PbTe in I4/mmm, neutral missing lead atom (V_Pb), +1% biaxial strain in the (001) plane, 32-atom supercell; DFT (PBEsol) (remark: doubtful); cell spin magnetic moment: 0.449 μB; largest on-site spin moment: 0.041 μB